Formula, Symmetry, Theory, Plasma frequency ω_p [eV], r.m.s. Fermi speed [×10⁵ m/s], Interconnect figure of merit ρλ [×10⁻¹⁶ Ω m²], Smallest principal plasma frequency [eV], max. plasma freq. [eV], Resistivity × MFP along the best axis [×10⁻¹⁶ Ω m²]
strontium germanide (SrGe), Cmcm, r2SCAN, 2.14, 3.73, 43.4, 1.43, 2.64, 32.3
ScNiPt6, P4/mmm, r2SCAN, 4.07, 3.15, 10.6, 3.84, 4.17, 10.1